Ga1 Sn1 Sr1 (P6₃/mmc)
functional: r2SCAN+rVV10
bulk modulus K: 45 GPa

Be1 Mn1 N3 P1 (Cc)
functional: r2SCAN+rVV10
calculated band gap: 2.01 eV

As1 Co1 Mg1 O5 (C2/c)
functional: r2SCAN+U
mean atomic volume: 11.6 Å3/atom

elpasolite dipotassium sodium hexafluoroaluminate
functional: r2SCAN0
calculated min. direct gap: 10.97 eV
calculated density: 3.10 g cm⁻³
energy above the convex hull of competing phases: -48 meV/atom
experimental value: density 3.002 g/cm³ (elpasolite, calculated from X-ray cell)

Ba2 O6 Pa1 Sc1 (C2/m)
functional: r²SCAN
net magnetic moment μ: 0.00 μB per atom

Ag1 Br6 K1 Pd1 (P2₁)
functional: r2SCAN+rVV10
enthalpy of formation: -0.71 eV atom⁻¹

Te3 Ti1 U1 (Cmcm)
functional: PBE
calculated density: 7.96 g cm⁻³
crystal binding energy relative to isolated atoms: 4.40 eV atom⁻¹
DOS at the Fermi level: 1.408 per eV per atom

Cr2 Ir3 (P3̄m1)
functional: r²SCAN
net magnetic moment μ: 0.00 μB per atom